DFT results

tetragonal AuNi₅Te₈ (gold nickel telluride) in I-4m2 / r²SCAN / cell parameter a: 7.680 angstrom / c lattice constant: 10.86 angstrom
tetragonal CuInTe₂ (copper indium telluride) in I-42d, iron at the indium position, 1-in-8 replacement / HSE06 (remark: doubtful) / substitution energy E_sub: 0.94 eV
monoclinic Y₆BSe₃S₂ (010) in C2/m, t_film = 11.7 Å / MACE-MPA-0 (machine-learned potential) / surface energy γ: 0.82 J/m²
Sc2Pd3Sn2 in R3m / GGA-PBEsol / near-Fermi-level density of states (DOS, window half-width ≈ 0.2 eV): 0.668 states/eV per atom / GH: 35.53 GPa / Young's modulus (Voigt–Reuss–Hill average): 97.08 GPa / elastic constant C11: 180.7 GPa / elastic constant C12: 107.9 GPa / elastic constant C13: 81.26 GPa
rhombohedral intermetallic AgInSn (11-20) in R3m, t_film = 5.0 Å / MACE-MPA-0 (machine-learned potential) / surface energy γ: 0.38 J/m²
cubic intermetallic Li₂PtAl in F-43m, neutral lithium antisite on the platinum site, supercell of 64 atoms / r²SCAN / mean radial shift ⟨Δr⟩ of the defect's first neighbours (negative if inward): 0.102 angstrom / maximum host-atom displacement: 0.197 angstrom
orthorhombic Ga₂Al₃P₄As in Imm2, neutral arsenic antisite on the aluminum site (site 2 of 3), 30-atom supercell, referenced to the pure elements / PBEsol+D3(BJ) (remark: doubtful: it includes the strain energy of another functional's geometry) / defect formation enthalpy ΔHf: 2.39 eV
trigonal TaSi₂C₃ (11-20) in P3m1, t_film = 5.6 Å / GGA-PBEsol / work function: 4.36 eV
tetragonal BeO (beryllium oxide) in P4₂/mnm, bromine at the oxygen position, 1-in-32 replacement / MACE-MPA-0+D3(BJ) (machine-learned potential) / substitution energy E_sub: 7.61 eV
TaAlSi (tantalum aluminum silicide), (0001) thin film, thickness ≈ 11 Å, Ga substituted for the outermost Al / HSE06 / work function: 3.91 eV
Ba2HgAsSb in P-1, neutral Ba vacancy (8-fold site), 30-atom cell / r²SCAN / mean radial shift ⟨Δr⟩ of the defect's first neighbours (negative if inward): 0.017 angstrom / maximum host-atom displacement: 0.256 angstrom
W2Ru3Ir3 in P-6m2, neutral Ir vacancy, 24-atom cell / LDA / near-Fermi-level density of states (DOS, window half-width ≈ 0.4 eV): 0.710 states/eV per atom
triclinic Fe₃Co₄PdB₈ (iron cobalt palladium boride) in P1 / GGA-PBEsol / formation energy: -0.37 eV per atom
orthorhombic ZrPdGe (zirconium palladium germanide) in Pnma / GGA-PBEsol / volume: 16.7 Å^3/atom
orthorhombic intermetallic Mg₃LaY₂Ir₃ (010) in Amm2, t_film = 12.5 Å / mBEEF (remark: doubtful: it includes the strain energy of another functional's geometry) / surface energy γ: 1.28 J/m²
L12 VIr₃, iron at the iridium position, 8.33% Fe doping / r²SCAN / near-Fermi-level density of states (DOS, window half-width ≈ 0.4 eV): 0.630 states/eV per atom / spin polarization ratio near the Fermi energy: -20.07 % / total magnetic moment per cell: 1.578 μ_B / max. atomic spin moment ms: 2.695 μ_B
trigonal MgCd₅STe₅ in P3m1, neutral tellurium vacancy (site 4 of 5), 36-atom supercell, referenced to the pure elements / HSE06 (remark: doubtful: it includes the strain energy of another functional's geometry) / defect formation enthalpy ΔHf: 3.02 eV
orthorhombic HfTa₂WSi₂ (hafnium tantalum tungsten silicide) in Fmm2 / GGA-PBEsol / near-Fermi-level density of states (DOS, window half-width ≈ 0.4 eV): 0.611 states/eV per atom / GH: 113.2 GPa / Young's modulus (Voigt–Reuss–Hill average): 289.4 GPa / ν (Hill average): 0.279 / longitudinal acoustic velocity (polycrystalline average): 5.211 km/s / polycrystalline shear wave velocity: 2.887 km/s
tetragonal intermetallic Sc₂PdCu₂ in P4/mbm / r²SCAN / volume: 16.5 Å^3/atom
fluorite PaO₂ (110), t_film = 9.5 Å / r2SCAN+D4 / work function: 2.14 eV
monoclinic GaVO₄ (gallium vanadium oxide) in P2/c / HSE06 / cell parameter a: 4.442 angstrom / b: 5.472 angstrom / c lattice constant: 4.742 angstrom / volumetric mass density: 5.322 g/cc / average nearest-neighbor distance ⟨dNN⟩: 1.794 angstrom / mean separation ⟨d⟩ between gallium and its 6 closest neighbors: 1.997 angstrom
orthorhombic intermetallic RuCo₂Ni₃Al₆ in Pmm2, neutral ruthenium antisite on the cobalt site (next to 8 Al, 3 Co and 3 Ni), supercell of 24 atoms / r²SCAN (remark: doubtful) / total magnetic moment per cell: 1.175 μ_B / max. atomic spin moment ms: 0.683 μ_B
YZn2Ge2 in Cmcm, (001) surface, 7.9 Å film / HSEsol / computed bandgap energy: 0.00 eV
Ti2WCo3AlGe2 in Pm / optB88-vdW / net spin moment: 0.05 Bohr magnetons per atom